First-principles data

With LAK on r2SCAN geometries, we obtain for an O atom (neighbours Ga at 1.88 Å (which has 3 O), Zn at 2.08 Å (4 O), In at 2.18 Å (5 O), In at 2.48 Å (6 O); 2.57 Å from the defect) at an O vacancy holding one H (charge +1; as H on metal; the missing O was bonded to 2 Ga and 1 Zn; nearest metals Ga at 1.7 Å, Ga at 1.9 Å, Zn at 2.3 Å, Ga at 3.6 Å and In at 3.8 Å) in amorphous InGaZnO4 with a low mass density of 4.75 g cm⁻³ (remark: such values missed their lab check; a learned potential made the glass) a ¹⁷O quadrupolar coupling constant C_Q of 3.30 MHz and an asymmetry ηQ of the quadrupole coupling tensor of 0.71.
Calculations on wurtzite AlN with Ca on 33.3% of the cation sites and Ta on 16.7% of the cation sites (stress-free, one quasi-random Al24Ca16Ta8N48 cell, single domain) with LDA (remark: the same calculation in r2SCAN+rVV10 missed its lab check; functionals disagree widely) yield a d33,f piezo coefficient of a clamped thin film (c-axis direction) of 30.08 pm/V.
Calculations on the reaction [C2H3O2]* + HfCl4 → Cl* + [C2H3O2]HfCl3* at a full inhibitor layer of acetic acid (bound by AcOH + OH* → C2H3O2* + H2O; 6.7 per nm²), less one molecule per cell, on amorphous HfO2 with 6.7 OH/nm² (supercell area 1.19 nm², p_gas = 10 Pa) with transition-state theory on r2SCAN+rVV10 (remark: not checked against measurements; an unconfirmed saddle; one patch of a glass that a learned potential made; with estimated vibrations) yield an Arrhenius activation energy of the surface reaction starting from the adsorbed state at 250 °C of 1.44 eV, a log10 A (s⁻¹), reaction from the adsorbed state, 250 °C of 13.1, a log10(k/s⁻¹) from the adsorbed state at 250 °C of -0.8 and a lg(rf / s⁻¹) per site, reverse reaction excluded, T = 250 °C of -0.8.
With r2SCAN, we obtain for oxygen on the phosphorus site (O_P) in cubic InP in F-43m, No. 216 (defect charge of -1) a distance of the oxygen atom from its nominal lattice position of 0.00 Å.
With r2SCAN + Boltzmann transport, we obtain for fcc Cu(100) under a thin melt-quenched Ta layer (layer of 26 atoms per nm², mean of 2 samples, 102 Å² surface cell) (remark: this method missed its lab check; a learned potential made the layer; so thin a layer can crystallize, which makes the result depend on the cell) a complement of the specularity parameter, 1 - p (0 for specular scattering) of 0.992 and a slope of film resistivity versus inverse thickness per surface, thick-film limit of 11.32 μΩ cm nm.
With harmonic transition-state theory on rev-vdW-DF2, we obtain for the SiI3CH2CHCH2* → CH2CHCH2* + SiI3* reaction on silicon-terminated PtSi(011) (axes b < a < c) (remark: this method missed its lab check on barriers; a pose with a barely broken bond is lower; a much lower path may exist; only an estimate, as no saddle converged) a log10 of the reverse rate coefficient in s⁻¹ per surface site at 300 °C, for unit coverages of the reacting species of -3.3.
With harmonic transition-state theory on RPBE//rev-vdW-DF2, we obtain for the reaction Al(CH3CH(CH2)CH3)2(Cp)* → Al(CH3CH(CH2)CH3)(Cp)* + CH3CH(CH2)CH3* on Al-terminated Al3Ti(110) (remark: the path may rise further; only an estimate, as no saddle converged) a log10 of the reverse rate coefficient in s⁻¹ per surface site at 300 °C, for unit coverages of the reacting species of 0.9 and a log10 of the reactive sticking probability at 300 °C of -17.9.
With transition-state theory on rev-vdW-DF2//r2SCAN+rVV10 (no better than guessing on published processes), we obtain for the initial uptake of methoxo(methyl)bis(methylcyclopentadienyl)hafnium after the inhibitor 3-hexyne (100 Pa; a layer with a one-molecule gap in each cell wherever it stays) on W(110) (bare) against a-Si3N4 terminated by NH2 at 4.3 per nm² and NH at 4.3 per nm² (p_precursor = 10 Pa) (remark: this method missed its lab check on sticking probabilities; first steps on ideal surfaces, not a film's selectivity; one patch of a glass that a learned potential made; the slab has a lower form; this approach missed its lab check on selectivity; uptake on W(110) is rough) a log10 of the uptake selectivity for W(110) over Si3N4 (ratio of rates) at 150 °C of 0.3, a log10 of the uptake selectivity for W(110) over Si3N4 (ratio of rates) at 250 °C of 0.4 and a log10 of the uptake selectivity for W(110) over Si3N4 (ratio of rates) at 350 °C of 0.5.
Calculations on one Li atom on free-standing monolayer 1H-MoS2 with a 21.8° tilt boundary of pentagons and heptagons, with S-S bonds (where it lands, in a periodic sheet of 120 atoms) with r2SCAN+rVV10 (remark: the cell has a second, opposite boundary; the spin state depends on the k-mesh) yield a top filled electronic level, measured from the vacuum level on the side where the atom sits of -5.21 eV and an ε_LUMO relative to E_vac on the atom's side of -5.14 eV.
With rev-vdW-DF2, we obtain for the reaction CH2CHCH* → CH2CHC* + H* on Ru(0001) (remark: this method missed its lab check) a forward barrier Ea,fwd, referenced to the adsorbed reactant of 0.23 eV.
With rev-vdW-DF2, we obtain for the reaction PhEt* → cyclo[C(CHCH3)CHCHCHCHCH]* + H* on Mo(110) (PhEt: ethylbenzene) (remark: not checked against measurements) a reaction energy for separately adsorbed reactants and products of -0.70 eV.
Calculations on an N vacancy near the interface of Si4O5N2 on Si(001) (3.4 Å into the amorphous Si4O5N2 from interface 1, at a site bonded to 3 Si, Fermi level at the VBM of Si, against N2 molecules) with HSE06 (remark: one site in one model; the defect moves or rebonds away from this site; includes a wider rearrangement of the stack; not checked against measurements) yield a defect formation energy E_f for q = +1 of 2.44 eV.
With PBEsol, we obtain for W at the coincidence interface of Rh(111) with N-terminated TiN(111) (one solute atom per 1.00 nm², matched at 16:13 surface cells, rotated by 13.9°, TiN strained by -0.4% and -0.4%) (remark: not checked against measurements; an idealized interface, with no sites tried inside the TiN) a segregation energy at the most stable site, relative to a substitutional site in bulk Rh (negative = favorable segregation) of -0.32 eV.
With PBEsol, we obtain for t-phase ZrO2 (space group P42/nmc) with 6.25 cation% Al and 6.25 cation% Ta (epitaxial constraint: polar phase (001), biaxial strain 0%, orientation of lowest energy for this phase, 1 SQS, Zr28Al2Ta2O64) (remark: not checked against measurements; the tetragonal cell is distorted, and is tetragonal only on average) a shortest axis of the pseudocubic unit cell of 5.012 Å, an intermediate pseudocubic lattice constant of 5.058 Å and a long-axis lattice parameter of the pseudocubic cell of 5.257 Å.
Calculations on the reaction O-H* + MoOCl4 → O-MoOCl3* + HCl on model native oxide of Cu: Cu2O(100), bridging OH coverage 5.6 per nm² (supercell area 1.43 nm², p_gas = 10 Pa) with transition-state theory on HSE06-D3(BJ)//r2SCAN+rVV10 (remark: r2SCAN+rVV10 missed its lab check on sticking probabilities; a spin crossing wasn't calculated; an electron probably moves on adsorption; its electronic state is in doubt; with estimated vibrations) yield a lg(r_net / s⁻¹) per site, competing pathways excluded, T = 150 °C of 4.1, a lg(r_net / s⁻¹) per site, competing pathways excluded, T = 250 °C of 4.2, a lg(r_net / s⁻¹) per site, competing pathways excluded, T = 350 °C of 4.1 and a lg(r_net / s⁻¹) per site, competing pathways excluded, T = 450 °C of 4.1.
Calculations on rutile TiO2 with 1 Si for Ti in 8 formula units ((001) film at +2% biaxial strain, space group C2, the ideal rutile cell's axes a ≤ b) with LDA (remark: not checked against measurements) yield a cell parameter a of 4.596 Å, a cell parameter along the b axis of 4.596 Å, a cell parameter along the c axis of 2.862 Å, a volume per formula unit of 30.23 Å³ and a maximum deviation from 90° of the angles between lattice vectors of 0.1 °.
With transition-state theory with Eckart tunneling on PBE0-D3(BJ)//ωB97X-D3(BJ), we obtain for the gas-phase reaction Ru(chd)(CO)2 + HOSiH2OSiH2OH → RuH(OSiH2OSiH2OH)(chd)(CO)2 (second reactant: a molecular model of a pair of neighbouring silanols; surface modeled: silica; chd: 1,3-cyclohexadiene) (remark: not checked against measurements; a proton relay through the neighboring OH wasn't searched, and can be far lower) a log10(k∞/cm³ molecule⁻¹ s⁻¹) at 100 °C of -26.4, a log10(k∞/cm³ molecule⁻¹ s⁻¹) at 200 °C of -24.4, a log10(k∞/cm³ molecule⁻¹ s⁻¹) at 300 °C of -23.1 and a log10(k∞/cm³ molecule⁻¹ s⁻¹) at 400 °C of -22.1.
With ωB97X-D3(BJ), we obtain for gaseous Mo(PhEt)2⁺ (doublet, cation of: bis(ethylbenzene)molybdenum) a shortest distance from the central molybdenum atom to a ligand carbon atom of 2.263 Å, a maximum centre-to-ligand Mo–C distance of 2.277 Å and a PhEt-Mo-PhEt angle of 179 degrees.
With HSE06-D3//r2SCAN+rVV10, we obtain for Zr(NEtMe)4 adsorbed on α-quartz SiO2(0001) with 9.7 geminal silanols per nm² (coverage 0.70 per nm², reacted: ZrC12H33N4 (with H from the surface, on O), 1 C-H bond opened and 1 N-H bond formed) (remark: the same calculation in r2SCAN+rVV10 missed its lab check; other products may be lower) an adsorption energy of the reacted state relative to the gas-phase molecule (negative if exothermic) of -1.98 eV.
Calculations on the reaction MoCl5 → MoCl4* + Cl* at a full inhibitor layer of bis(dimethylamino)dimethylsilane (bound by SiMe2(NMe2)2 + H* → SiC4H12N* + C2H7N; 1.9 per nm²) on disordered RuO2 layer on Ru(0001), with 3.8 OH per nm² (a model of ruthenium's native oxide) (1.57 nm² cell, gas at 10 Pa) with transition-state theory on rev-vdW-DF2//r2SCAN+rVV10 (remark: not checked against measurements; from a constrained structure, not a true saddle; its electronic state is in doubt; one patch of a glass that a learned potential made; other bonds change too; the adsorbed precursor is ionized, so this holds only at about one per cell; the product can fall back, so it assumes a further step that takes 1 s; with estimated vibrations) yield a lg(r_net / s⁻¹) per site, competing pathways excluded, T = 250 °C of -0.6, a lg(r_net / s⁻¹) per site, competing pathways excluded, T = 400 °C of -3.7 and a lg(r_net / s⁻¹) per site, competing pathways excluded, T = 550 °C of -5.7.
With ωB97M-V/SMD//B3LYP-D4, we obtain for the aqueous-phase reaction of HF2⁻ with GeH2(OH)-GeH3 (Ge cluster model) that breaks the Ge-Ge bond (with 3 extra explicit water molecules and 1 M etchant, via an associative route other than the lowest route identified) (remark: this method missed its lab check; ωB97M-V's barriers for Ge and SiGe are far above those from measured etch rates) a ΔG‡(25 °C, largest rise from reactants or any earlier minimum) of 123.8 kJ mol⁻¹.
With r2SCAN+rVV10//rev-vdW-DF2, we obtain for the reaction cyclo[CH(SiH3)CHCHCHCH]* → cyclo[CH(SiH2)CHCHCHCH]* + H* on Si-terminated TiSi(210) (axes b < c < a) (remark: the same calculation in rev-vdW-DF2 missed its lab check) a forward barrier Ea,fwd, referenced to the adsorbed reactant of 0.22 eV and a transition-state level on the energy profile, with the gas-phase reactant as zero of -1.55 eV.
Calculations on Si substituting for Zr in a stack of orthorhombic Hf0.5Zr0.5O2 sandwiched between TiN(111) electrodes (2.1 Å from the outermost electrode plane at interface 1, site bonded to 6 O, 6.3×10¹³ cm⁻²) with PBEsol (remark: one site in one model; the defect moves or rebonds away from this site; includes another atom's leaving its site) yield a number of electrons the electrode gains from the defect, from Bader analysis of -0.22 and a Bader partial charge of Si of -0.31 e.
With RPBE//rev-vdW-DF2, we obtain for the reaction Cu(acac)* → Cu* + acac* on Al-terminated θ-CuAl2(001) (acac: acetylacetonate) (remark: this method puts whole depositions too far uphill; the surface itself rearranges) a reaction energy for separately adsorbed reactants and products of -0.21 eV.
With RPBE//rev-vdW-DF2, we obtain for CH3N(CH3)CH2CH2NCH3_ads → CH3N(CH3)CH2CHNCH3_ads + H_ads on silicon-terminated CoSi2(111) a forward barrier Ea,fwd, referenced to the adsorbed reactant of 1.02 eV.
Calculations on the reaction Ti(NH3)F2* → Ti(NH3)F* + F* on N/Ti-terminated TiN(100) with RPBE//rev-vdW-DF2 (remark: the top lies below the separated reactants or products) yield a forward barrier Ea,fwd, referenced to the adsorbed reactant of 1.21 eV.
With PBE0-D3(BJ)//ωB97X-D3(BJ), we obtain for the gas-phase dissociative ionization e⁻ + In(tBu)2 → In(tBu)⁺ + tBu + 2 e⁻ (remark: not checked against measurements) an Eth (thermochemical, 0 K) of 6.92 eV.
Calculations on a zinc–gallium defect pair (Zn_Si–Ga_Si) in diamond cubic Si (charge 0, spin 1/2, about Cs symmetry, nucleus: Ga with 3 Si at 2.36 to 2.38 Å, part of the defect, 4.12 Å from the atom with the most spin) with r2SCAN on HSE06 geometries (remark: probably depends on the cell's size) yield a net unpaired spin inside the atomic Voronoi polyhedron of 0.012 electrons.
Calculations on interstitial H in amorphous In-Ga oxide (In:Ga = 1:1) (180-atom sample no. 4, Fermi level at the conduction band minimum, against ½H2) with HSE06 (remark: a learned potential made the glass; the activation energy is too high, to judge by measurements) yield an E_f + Em (lowest formation energy, long-range migration barrier), q = +1 of 0.33 eV.
With r2SCAN on HSE06 geometries, we obtain for a vacancy–arsenic defect pair (V_Si–As_Si) in 4H-SiC in P6_3mc, No. 186 (4H polytype, charge -1, spin 1, on the quasi-cubic site of Si and the quasi-cubic site of Si, about C1 symmetry, nucleus: C with 3 Si at 1.83 to 1.85 Å, 3.4 Å from the atom with the most spin) a net unpaired spin inside the atomic Voronoi polyhedron of 0.647 electrons.
With r2SCAN+rVV10//rev-vdW-DF2, we obtain for the reaction CF2C(O)CC(CF3)O* → CF3C(O)CC(CF)O* + F* on Cu(111) (remark: the same calculation in rev-vdW-DF2 missed its lab check) a forward barrier Ea,fwd, referenced to the adsorbed reactant of 0.70 eV.
With harmonic transition-state theory on optB88-vdW//rev-vdW-DF2, we obtain for SiH2I2(ads) → SiHI2(ads) + H(ads) on MoSi2(112) (tetragonal, Si termination, O precoverage 12.1 nm⁻²) (1.24 nm² of surface per periodic cell) (remark: the same calculation in rev-vdW-DF2 missed its lab check on clean surfaces' barriers; the layer has a lower arrangement that the search missed; the surface itself rearranges; may include a further rebuilding of the surface) a log10 γ (reaction probability per gas-phase collision with the surface, no blocking by the layer, 300 °C) of -6.0.